compound, space group, case, functional, remark, result
NbHf₂Te₂, "I4/mmm, tetragonal", -, rev-vdW-DF2, -, ΔEf -0.59 eV atom⁻¹
ZnCd₃STe₃ (11-20) surface, "R3m, rhombohedral", 8.8 Å film, DFT (r2SCAN), -, conduction band minimum below the vacuum level 3.80 eV
Ge₆C, "C2/m, monoclinic", "substitutional Sb on the Ge site (SbGe) (site 5 of 6), 1 in 24", DFT (r2SCAN), -, cell parameter a 16.55 Å; unit-cell parameter b 3.872 Å; cell parameter along the c axis 9.352 Å; ⟨d⟩ from the doped site to its 4 NNs 2.594 Å; per-atom volume change ΔV/V0 2.326 %
Al4Sb3P, Imma, -, DFT (LDA), -, computed band gap 0.68 eV
Cu₃Sb, "Pm-3m, cubic", -, DFT (PBEsol), -, electronic density of states near the Fermi level (within about 0.4 eV) 0.290 states/eV per atom
AgPdF₄, "C2/c, monoclinic", "substitutional O on the F site (OF) (2-fold site), 1 in 16", OFR2, -, electronic density of states near the Fermi level (within about 0.4 eV) 0.416 states/eV per atom
Y2VIr2Rh, C2/m, -, PET-OMAD-S (machine-learned potential), -, volume per atom 17.3 Å^3/atom
HfZr4C4, I4/m, "(101) surface, 11.8 Å film", DFT (PBEsol), -, surface energy γ 2.52 J m-2
AlPd₂Zr₃, "P4/mmm, tetragonal", "substitutional Y on the Zr site (YZr) (next to 4 Al, 4 Pd and 4 Zr), 1 in 12", rev-vdW-DF2, -, electronic density of states near the Fermi level (within about 0.4 eV) 0.906 states/eV per atom
CuSrAs (11-20) surface, "P-6m2, hexagonal", 6.2 Å film, vdW-DF2, doubtful: it includes the strain energy of another functional's geometry, surface energy γ 0.77 J m-2
TlRbCsSb (010) surface, "Imm2, orthorhombic", 12.4 Å film, PET-OMat-S+D3(BJ) (machine-learned potential), -, surface energy γ 0.23 J m-2
Al₄NiSc, "P2₁/m, monoclinic", -, r2SCAN+rVV10, -, volume per atom 15.9 Å^3/atom
BaVAs2O8, C2/m, "(100) surface, 4.1 Å film", DFT (r2SCAN), -, conduction band minimum below the vacuum level 6.49 eV
KCl2, C2/m, -, hybrid DFT (HSE06), -, ΔEf -1.38 eV atom⁻¹
Ni₃Co (100) surface, "Imm2, orthorhombic", 6.1 Å film, DFT (r2SCAN), -, total magnetic moment per atom 1.07 Bohr magnetons per atom
Au₆SrBa₂ (10-10) surface, "P6/mmm, hexagonal", 21.4 Å film, WC, -, work function φ 3.01 eV
BeHg3Te4, Amm2, -, r2SCAN50, -, computed band gap 2.86 eV
PdRb₂H₄ (100) surface, "P4₂/mnm, tetragonal", 8.7 Å film, DFT (PBEsol), -, surface energy γ 0.20 J m-2
In8Te3Se3S2, Pm, "Ga substituting for In (site 7 of 8), 1 in 16", r2SCAN+D3(BJ), -, cell parameter a 7.051 Å; unit-cell parameter b 4.088 Å; cell parameter along the c axis 17.27 Å; ⟨d⟩ from the doped site to its 4 NNs 2.515 Å; per-atom volume change ΔV/V0 -1.050 %
CuYSe₂ (11-20) surface, "P3m1, trigonal", 4.0 Å film, hybrid DFT (HSE06), -, computed band gap 2.87 eV
BaTeI, Immm, -, hybrid DFT (HSE06), -, computed Eg^dir 1.991 eV
LaCo2SiN, Cmcm, -, PBEsol+DMFT, -, computed band gap 0.00 eV
KLiCrO4, I-4, "(100) surface, 8.3 Å film", DFT (r2SCAN), -, surface energy γ 0.26 J m-2
Mo₈Ti₂Ge₃Si₃, "P1, triclinic", "neutral Ti-on-Ge antisite defect (TiGe) (next to 2 Ge and 8 Mo), 32-atom cell", hybrid DFT (HSE06), -, electronic density of states near the Fermi level (within about 0.4 eV) 0.451 states/eV per atom